Simulation summary

| Crystal | Space group | Case | Functional | Result |
|---|---|---|---|---|
| In4As2PSb | P-42m | - | LAK | formation enthalpy -0.39 eV per atom |
| ordered PbS0.5Se0.5 | P4/mmm | (110) surface, 12.0 Å thin film | PBEsol | ionisation energy 4.42 eV |